{"formula": "corundum-type Ga2O3", "case": "point defect Hg_{Ga}, site fraction 1/16", "xc": "PBEsol", "net spin moment of the cell [μB]": 1, "largest spin moment on one atom [μB]": 0.187}
{"formula": "Al8PAs5Sb2", "sg": "No. 8", "case": "neutral point defect V_{Al} (site 5 of 8), periodic cell with 32 atoms", "xc": "LDA", "remark": "doubtful: the cells may be in different spin or electronic states, so their differences needn't come from the stated change", "net spin moment of the cell [μB]": 0.000, "largest spin moment on one atom [μB]": 0.000}
{"formula": "PuOF", "sg": "P4/nmm", "case": "Cl substituting for O, 1 in 8", "xc": "PBEsol", "net spin moment of the cell [μB]": 41, "largest spin moment on one atom [μB]": 4.341}
{"formula": "4H-SiC", "sg": "P63mc", "case": "Rh substituting for Si (site 2 of 2), 1 in 16", "xc": "LDA", "remark": "doubtful", "net spin moment of the cell [μB]": 0.001, "largest spin moment on one atom [μB]": 0.000}
{"formula": "Cs2RbFeF6", "sg": "No. 225", "case": "neutral point defect Rb_{i}, periodic cell with 30 atoms", "xc": "r2SCAN", "net spin moment of the cell [μB]": 14, "largest spin moment on one atom [μB]": 4.109}
{"formula": "Rb2PdCl4F2", "sg": "No. 12", "case": "point defect Cu_{Pd}, site fraction 1/4", "xc": "r2SCAN+rVV10", "net spin moment of the cell [μB]": 1, "largest spin moment on one atom [μB]": 0.618}
{"formula": "Ba2CoReO6", "sg": "No. 225", "case": "neutral point defect V_{Co}, periodic cell with 40 atoms", "xc": "r2SCAN", "remark": "not the ground state", "net spin moment of the cell [μB]": 7, "largest spin moment on one atom [μB]": 2.497}
{"formula": "SrCa2CuF8", "sg": "No. 2", "case": "neutral point defect H_{i}, periodic cell with 36 atoms", "xc": "HSE06", "net spin moment of the cell [μB]": 2, "largest spin moment on one atom [μB]": 0.768}